AgTl₃P₂Se₂ (P4̄m2, no. 115), lattice parameters set to AgIn₃P₂Se₂ values by r2SCAN -> mean nearest-neighbour (NN) spacing 2.575 angstrom, Tl-site bond length averaged over the 4 nearest neighbours 2.600 angstrom
Cs₂SnSb₂ (Ibam, no. 72) by PBEsol -> volume 46 Å3/atom
In5NP4 (R3m), +3% uniaxial strain along [0001] by r2SCAN -> volume 24 Å3/atom
Sr6AlFeO2 (Fm-3m) by r2SCAN (remark: doubtful: the run may have ended in a false, metastable or unconverged electronic or spin state) -> average DOS within approximately ±0.2 eV of the Fermi level 1.002 states/eV per atom, spin polarisation of the electronic states near the Fermi level -89.02 %
LuNi₄In (F4̄3m, no. 216) by LDA -> average DOS within approximately ±0.2 eV of the Fermi level 0.711 states/eV per atom
SnZn₃Te₄ (P4̄3m, no. 215) by HSE06 (remark: without LO-TO splitting) -> top zone-centre optical mode 158 1/cm
wolframite-type ScTaO₄ (P2/c, no. 13) by HSE06 (remark: without LO-TO splitting) -> top zone-centre optical mode 841 1/cm
CaMg2H6 (P4/mmm) by r2SCAN -> unit-cell parameter a 3.683 angstrom, unit-cell parameter c 7.787 angstrom, density 1.489 g cm⁻³, mean nearest-neighbour (NN) spacing 1.953 angstrom, smallest first-neighbour distance of hydrogen 1.804 angstrom, longest H–neighbour distance in the first coordination sphere 2.089 angstrom